Simulation summary

| compound | space group | case | method | mean atomic volume [Å3/atom] |
|---|---|---|---|---|
| ordered Si1.5Ge0.5C | Cmc21 | - | PET-MAD-S 1.6 (machine-learned potential) | 13.0 |
| ZnCd2S2Se | Imm2 | biaxial ε∥ = -2.4%, (010) plane | PET-OMAD-S (machine-learned potential) | 23.3 |